Sn$_{2}$Zn$_{4}$Ca$_{3}$ (C2/m, monoclinic)
functional: DFT-r2SCAN
atomic volume: 23.2 Å³ per atom